ilmenite CdSnO3 [R-3], -2.4% biaxial strain in the (10-10) plane / DFT (PBEsol) (remark: doubtful) / static dielectric constant κ 12.2
ordered In₀.₂Ga₀.₈N [R3m] / DFT (PBEsol) (remark: doubtful) / static dielectric constant κ 11.8
Al₂S₂Se [Cc] / r2SCAN meta-GGA / static dielectric constant κ 7.9
ZnSnAs2 [P-4m2], on the lattice of ZnSnP2 / r2SCAN meta-GGA (remark: doubtful) / static dielectric constant κ 13.9; vs experimental value: unstrained ZnSnAs2 (I-42d): static permittivity 15.6 (300 K)
SnTiHfBa₃O₉ [P3m1] / DFT (PBEsol) / static dielectric constant κ 41.3
ordered Al₀.₂₅In₀.₇₅P [P4̄3m] / r2SCAN meta-GGA / static dielectric constant κ 11.7
Cs3KRb2Au3I3 [Cm] / r2SCAN+D3(BJ) / static dielectric constant κ 5.3
RaSnF6 [R-3], at 3 GPa / DFT (PBEsol) / static dielectric constant κ 8.1
Al₂GaIn₃P₄As₂ [Cm] / DFT (PBEsol) (remark: doubtful) / static dielectric constant κ 13.4
HfAl₂ZnN₄ [I4̄2m] / r2SCAN meta-GGA / static dielectric constant κ 9.7
CuNaSe [Cmcm], at 8 GPa / r2SCAN+D3(BJ)-ATM / static dielectric constant κ 10.4
LuCsSe₂ [P6₃/mmc], cell parameters taken from CsLuS₂ / DFT (PBEsol) / static dielectric constant κ 11.8
Ta₂O₅ [C2/m], +2% equibiaxial strain in (100), other strain components zero / DFT (PBEsol) / static dielectric constant κ 16.0; vs experimental value: unstrained Ta2O5 (amorphous): static permittivity 23
NbTlO₄ [P2/c] / r2SCAN+D3(BJ) / static dielectric constant κ 25.2
Ga₃AlMg₄As₄O₄ [P1] / DFT (PBEsol) (remark: doubtful) / static dielectric constant κ 14.0
BaCd2P2 [P-3m1] / DFT (PBEsol) (remark: doubtful) / static dielectric constant κ 23.0